Simulation summary

| crystal | symmetry | case | theory | remark | -d ln D/d(1/kBT) at 300 °C, D being the net-transport (not tracer) diffusivity of Al along b [eV] | lg D of Al parallel to b at 100 °C, mass-transport diffusivity rather than tracer diffusivity, D in cm² s⁻¹ | lg D of Al parallel to b at 300 °C, mass-transport diffusivity rather than tracer diffusivity, D in cm² s⁻¹ | lg D of Al parallel to b at 400 °C, mass-transport diffusivity rather than tracer diffusivity, D in cm² s⁻¹ |
|---|---|---|---|---|---|---|---|---|
| Al6Re | Cmcm | 0.2 at.% excess Re | PBEsol + transition-state theory with r2SCAN vibrations | the same calculation in r2SCAN missed its lab check on diffusion in compounds; a lower path may exist | 1.56 | -23.6 | -16.2 | -14.2 |